First-principles data

Fe9Ge in C2/m was studied in MACE-MPA-0 (machine-learned potential), where its softest optical mode frequency at q = 0 (negative if unstable) equals 136.8 cm-1. trigonal In2Ag7 in P-3m1 was studied in PET-OMat-S (machine-learned potential), where its softest optical mode frequency at q = 0 (negative if unstable) equals 36.59 cm-1. Within DFT (PBEsol), trigonal NiLiO6I in P312 is found to have a softest optical mode frequency at q = 0 (negative if unstable) of 179.5 cm-1. Within PET-OMat-S (machine-learned potential), orthorhombic Pt4Hf3Ge4 in Immm is found to have a softest optical mode frequency at q = 0 (negative if unstable) of 12.48 cm-1. rhombohedral HgAsP in R3m was studied in HSE06 hybrid DFT (remark: doubtful: it relaxed to a cell whose proportions differ from the given one's by over 8%), where its softest optical mode frequency at q = 0 (negative if unstable) equals 14.56 cm-1. Al3NO7 in R3m was studied in MACE-MPA-0 (machine-learned potential), where its softest optical mode frequency at q = 0 (negative if unstable) equals -78.24 cm-1. rhombohedral Ti3Al4C6 in R-3m was studied in SevenNet-l3i5 (machine-learned potential), where its softest optical mode frequency at q = 0 (negative if unstable) equals 105.8 cm-1. La4AsTe3 in Cmmm was studied in PET-MAD-S 1.6 (machine-learned potential), where its softest optical mode frequency at q = 0 (negative if unstable) equals 52.04 cm-1. tetragonal CrBO4 in I-4 was studied in PET-OMat-S (machine-learned potential), where its softest optical mode frequency at q = 0 (negative if unstable) equals 182.7 cm-1. Within PET-OMat-S (machine-learned potential), rhombohedral CdHgSeTe in R3m (on the lattice of HgMgSeTe) is found to have a softest optical mode frequency at q = 0 (negative if unstable) of 18.40 cm-1. Mo4ZrN4 in I4/m was studied in PET-OMat-S (machine-learned potential), where its softest optical mode frequency at q = 0 (negative if unstable) equals -86.19 cm-1. Within DFT (PBEsol), cubic Tl3SbBr6 in Fm-3m is found to have a softest optical mode frequency at q = 0 (negative if unstable) of -47.43 cm-1. Within PET-MAD-S 1.6 (machine-learned potential), Cd3Mg2S4Se in Imm2 is found to have a softest optical mode frequency at q = 0 (negative if unstable) of 56.69 cm-1. TaTi5Pt2 in P-4m2 was studied in EAM (force field), where its softest optical mode frequency at q = 0 (negative if unstable) equals 67.10 cm-1. tetragonal In3ZnCo4 in P4/mmm was studied in DFT (PBEsol), where its softest optical mode frequency at q = 0 (negative if unstable) equals 81.47 cm-1. rhombohedral AlRuLa2O6 in R-3 was studied in MACE-MPA-0 (machine-learned potential), where its softest optical mode frequency at q = 0 (negative if unstable) equals 59.48 cm-1.